HSE gives a vacancy of Mg in MgO [Fm-3m] (charge +1, spin 3/2, about C2v symmetry, nucleus: Mg with 6 O at 2.01 to 2.23 Å, 2.23 Å from the atom with the most spin, mean of 3 alike) (remark: HSE06, which gave the structure, may spread the hole too far) a quadrupole coupling eQVzz/h of ²⁵Mg of 5.82 MHz, a field-gradient asymmetry η of 0.13, a net spin on the atom (in its Voronoi cell) of 0.007 electrons, a net s spin on the atom (in its PAW sphere) of -0.002 electrons, a net p spin on the atom (in its PAW sphere) of 0.001 electrons and a net d spin on the atom (in its PAW sphere) of 0.002 electrons.